Formula & Case & Method & Remark & Result \\
\hline
SiH3SiH2 adsorbed on Si-terminated tetragonal MoSi2(112) precovered with 4.0 N(CH3)2 per nm² & periodic surface cell of 1.24 square nanometres & rev-vdW-DF2 & - & shortest Si_ads–Si_surf distance 2.40 Å; Si–H bond length in the adsorbate 1.50 Å; Si–Si bond distance in the adsorbate 2.36 Å \\
SiHCl on the Si-terminated (021) facet of TiSi2 in the C49 structure (axis convention a < c < b) & - & rev-vdW-DF2 & - & shortest Si_ads–Si_surf distance 2.40 Å; Si–H bond length in the adsorbate 1.50 Å; Si–Cl bond length in the adsorbate 2.10 Å \\
SiH2N(CH3)2 adsorbed on Si-terminated ZrSi2(021) (axes c < a < b) & - & rev-vdW-DF2 & - & shortest Si_ads–Si_surf distance 2.34 Å; nearest surface Zr distance from adsorbate Si 3.02 Å; nearest surface Zr distance from adsorbate H 2.19 Å; largest C-N bond length inside the adsorbate 1.46 Å; N–Si bond length in the adsorbate 1.72 Å; largest Si-H bond length inside the adsorbate 1.55 Å \\
cyclo[CH(SiI)CHCHCHCH] adsorbed on the Si-terminated (112) surface of tetragonal WSi2 & - & rev-vdW-DF2 & - & shortest Si_ads–Si_surf distance 2.35 Å; nearest surface W distance from adsorbate Si 2.57 Å; nearest surface Si distance from adsorbate C 1.95 Å; I–Si bond length in the adsorbate 2.54 Å; Si–C bond length in the adsorbate 1.94 Å; longest C–C bond in the adsorbed species 1.56 Å \\
SiH2Cl adsorbate on the NiSi(111) slab with mixed Ni–Si termination and a pre-existing adlayer of 1.7 CH2CHCH2 units per nm² & periodic surface cell of 1.16 square nanometres & rev-vdW-DF2 & - & shortest Si_ads–Si_surf distance 2.35 Å; largest Si-H bond length inside the adsorbate 1.50 Å; Si–Cl bond length in the adsorbate 2.10 Å \\
SiH3SiH2(ads) on NiSi2(111) with Si termination & - & rev-vdW-DF2 & - & shortest Si_ads–Si_surf distance 2.35 Å; largest Si-H bond length inside the adsorbate 1.50 Å; Si–Si bond distance in the adsorbate 2.35 Å \\
SiHCl2(ads) on TaSi2(10-12) with Si termination & - & rev-vdW-DF2 & some starts fell apart, so it may be short-lived & shortest Si_ads–Si_surf distance 2.31 Å; nearest surface Ta distance from adsorbate Si 2.82 Å; nearest surface Ta distance from adsorbate H 1.99 Å; Cl–Si bond length in the adsorbate 2.07 Å; Si–H bond length in the adsorbate 1.60 Å \\